{"formula": "barium strontium oxide Ba5SrO6", "sg": "C2/m", "xc": "DFT-r2SCAN", "gap slope with pressure [meV/GPa]": -38.1, "theoretical gap slope with log volume [eV]": 2.96, "theoretical least direct gap slope with log volume [eV]": 2.96, "hydrostatic bulk modulus [GPa]": 77.6}
{"formula": "strontium tin nitride Sr6Sn2N", "sg": "Fm-3m", "xc": "DFT-r2SCAN", "gap slope with pressure [meV/GPa]": 30.2, "theoretical gap slope with log volume [eV]": -0.94, "theoretical least direct gap slope with log volume [eV]": -0.94, "log moment slope with log volume": 0.16, "hydrostatic bulk modulus [GPa]": 31.1}
{"formula": "magnesium indium vanadium nitride Mg2InVN4", "sg": "Pmn21", "xc": "DFT-r2SCAN", "gap slope with pressure [meV/GPa]": 20.6, "theoretical gap slope with log volume [eV]": -2.95, "theoretical least direct gap slope with log volume [eV]": -2.94, "hydrostatic bulk modulus [GPa]": 143}
{"formula": "K3Sc(PO4)2", "sg": "P-3", "xc": "DFT-r2SCAN", "gap slope with pressure [meV/GPa]": 30.3, "theoretical gap slope with log volume [eV]": -1.80, "theoretical least direct gap slope with log volume [eV]": -2.07, "hydrostatic bulk modulus [GPa]": 59.3}
{"formula": "O8PdS2Sr", "sg": "R-3", "xc": "DFT-r2SCAN", "gap slope with pressure [meV/GPa]": 4.9, "theoretical gap slope with log volume [eV]": -0.32, "theoretical least direct gap slope with log volume [eV]": -0.38, "log moment slope with log volume": 0.01, "hydrostatic bulk modulus [GPa]": 65.6}
{"formula": "strontium hexagallate magnetoplumbite", "xc": "DFT-r2SCAN", "gap slope with pressure [meV/GPa]": 30.0, "theoretical gap slope with log volume [eV]": -5.87, "theoretical least direct gap slope with log volume [eV]": -5.87, "hydrostatic bulk modulus [GPa]": 196}
{"formula": "yttrium silver bismuth sulfide Y4AgBiS8", "sg": "R3m", "xc": "r2SCAN+rVV10", "gap slope with pressure [meV/GPa]": -39.5, "theoretical gap slope with log volume [eV]": 2.51, "theoretical least direct gap slope with log volume [eV]": 0.87, "hydrostatic bulk modulus [GPa]": 63.7}
{"formula": "barium bismuth fluoride Ba4Bi3F17", "sg": "P1", "xc": "DFT-r2SCAN", "gap slope with pressure [meV/GPa]": -14.1, "theoretical gap slope with log volume [eV]": 0.99, "theoretical least direct gap slope with log volume [eV]": 1.00, "hydrostatic bulk modulus [GPa]": 70.4}
{"formula": "calcium tungsten molybdenum oxide Ca2WMoO6", "sg": "C2/m", "xc": "r2SCAN+U", "gap slope with pressure [meV/GPa]": -8.2, "theoretical gap slope with log volume [eV]": 1.42, "theoretical least direct gap slope with log volume [eV]": 1.00, "log moment slope with log volume": 0.37, "hydrostatic bulk modulus [GPa]": 174}
{"formula": "B2CaGa2O7", "sg": "R32", "xc": "DFT-r2SCAN", "gap slope with pressure [meV/GPa]": 37.4, "theoretical gap slope with log volume [eV]": -3.86, "theoretical least direct gap slope with log volume [eV]": -3.96, "hydrostatic bulk modulus [GPa]": 103}
{"formula": "B6Ba7BiO18", "sg": "R-3", "xc": "DFT-r2SCAN", "gap slope with pressure [meV/GPa]": 6.6, "theoretical gap slope with log volume [eV]": -0.39, "theoretical least direct gap slope with log volume [eV]": -2.09, "hydrostatic bulk modulus [GPa]": 59.9}
{"formula": "MgZrO3", "sg": "R-3", "xc": "DFT-r2SCAN", "gap slope with pressure [meV/GPa]": -0.6, "theoretical gap slope with log volume [eV]": 0.09, "theoretical least direct gap slope with log volume [eV]": 0.05, "hydrostatic bulk modulus [GPa]": 153}